{"compound": "Re(0001) with a terrace Cl coverage of 5.7 nm⁻²", "system": "etch step *ReCl2 + *Cl → ReCl3(g) (the Re is an adatom, and takes Cl from the terrace), surface area of 1.05 nm² per cell", "method": "r2SCAN+rVV10", "remark": "not checked against measurements; the open-shell product is less sure", "reaction energy with the separated products as the final state [eV]": 5.61, "product desorption energy [eV]": 4.97, "E_des of the product from its lowest-energy adsorbed state found [eV]": 5.02}
{"compound": "elementary step CH3O* → CH3* + O* at the Ni/Si-terminated (111) surface of NiSi", "method": "r2SCAN+rVV10//rev-vdW-DF2", "remark": "not checked against measurements", "ΔE of reaction with adsorbates at infinite separation [eV]": -1.55}
{"compound": "the reaction CH3N(CH3)CH2CHN(C)CH3* → CH3N(CH2)CH2CHN(C)CH3* + H* on Al/Co-terminated CoAl(110)", "method": "RPBE//rev-vdW-DF2", "remark": "not checked against measurements", "ΔE of reaction with adsorbates at infinite separation [eV]": -0.14}
{"compound": "bare (110) face of molybdenum", "system": "reaction Zr(NMe2)4 → Zr(NMe2)3* + NMe2* (Zr(NMe2)4 = tetrakis(dimethylamido)zirconium), A = 1.12 nm² per cell", "method": "RPBE//r2SCAN+rVV10", "remark": "not checked against measurements", "ΔE_r for forming the adsorbed products from the non-interacting reactants [eV]": -0.28}
{"compound": "Si(100)(2×1)-F, one F atop each dimer atom", "system": "etch step (*Si)2SiF2 + F2(g) → (*Si)SiF3 + *SiF (F2 breaking the Si-Si back bond; once the site has reacted with 1 F2), surface area of 1.18 nm² per cell", "method": "HSE06-D3(BJ)//r2SCAN+rVV10", "remark": "not checked against measurements", "reaction energy from the separated reactants to the product [eV]": -7.19, "best-site reaction energy, ΔE_r, with the separated reactants as the zero of energy [eV]": -7.57}
{"compound": "NH3* → NH2* + H* on Ru(0001) precovered with 9.8 NH/nm²", "system": "in-plane cell area 1.02 nm²", "method": "rev-vdW-DF2", "remark": "not checked against measurements; the layer rearranges into a higher form than its reference, and a lower one may exist", "ΔE of reaction with adsorbates at infinite separation [eV]": 0.38}
{"compound": "bare (110) face of tungsten", "system": "reaction Hf(NO3)4 → HfN4O12* (with its ring open) at a full inhibitor layer of acetic acid (bound by AcOH → C2H3O2* + ½ H2; 7.4 per nm²), less one molecule per cell,, A = 1.48 nm² per cell", "method": "optB88-vdW//r2SCAN+rVV10", "remark": "not checked against measurements; the inhibitors move aside, over an unknown barrier", "ΔE_r for forming the adsorbed products from the non-interacting reactants [eV]": -2.66}
{"compound": "fluorinated bixbyite In2O3(111) at a bridging F coverage of 3.4 nm⁻²", "system": "etch step HBr(g) → Br (on 3 In) + H (on 1 O) (HBr splitting its H-Br bond, starting over In and O), simulation cell of 1.78 nm²", "method": "HSE06-D3(BJ)//r2SCAN+rVV10", "remark": "not checked against measurements", "reaction energy from separated reactants to product [eV]": -2.05}
{"compound": "elementary step AlFI3* → AlI3* + F* at the Al/Rh-terminated (110) surface of RhAl", "method": "optB88-vdW//rev-vdW-DF2", "remark": "this method puts whole depositions too far uphill; an adsorbate has partly split", "ΔE of reaction with adsorbates at infinite separation [eV]": 1.05}
{"compound": "the reaction Al(CH3)F2* → AlF2* + CH3* on Al-terminated Al3Ti(110)", "method": "RPBE//rev-vdW-DF2", "remark": "this method puts whole depositions too far uphill", "ΔE of reaction with adsorbates at infinite separation [eV]": 0.49}
{"compound": "SiN(CH3)2_ads + H_ads → HN(CH3)2_ads + Si_ads on nickel-terminated δ-Ni2Si(100) (lattice constants b < a < c)", "method": "rev-vdW-DF2", "remark": "not checked against measurements; the surface itself rearranges", "ΔE of reaction with adsorbates at infinite separation [eV]": -0.23}
{"compound": "organosilicate glass (SiCOH) with one methyl group to each Si (modelled as Si22C22O33H66)", "system": "reaction Si-O + HBr → Si-Br + H-O of one molecule with one Si-O bond, mean over 3 typical bonds", "method": "rev-vdW-DF2 on r2SCAN+rVV10 geometries", "remark": "the same calculation in r2SCAN+rVV10 missed its lab check on reaction energies; the glass is a bond-switching model", "net reaction energy E_rxn (reference: molecule in vacuum and empty glass matrix, negative values favorable) [eV]": 0.48}